AlTaN2 (space group P63/mmc, no. 194) by DFT (r2SCAN) => volume 9 Å³/atom
C15 ScAl2 (space group Fd-3m, no. 227) by DFT (r2SCAN) => volume 18 Å³/atom
Ca2SnSe3 (space group Imm2, no. 44) by DFT (r2SCAN) => volume 27 Å³/atom
BaMgPt (space group P4/nmm, no. 129) by DFT (r2SCAN) => volume 27 Å³/atom
Zr6CCl12 (space group R-3, no. 148) by r2SCAN+rVV10 => volume 23 Å³/atom
sodium hexafluorotantalate (space group R-3, no. 148) by DFT (r2SCAN) => volume 17 Å³/atom
CsLiIr4Si4 (space group P4/mmm) by DFT (PBE) => volume 20 Å³/atom
RhB (space group P63/mmc) by DFT (PBE) => volume 10 Å³/atom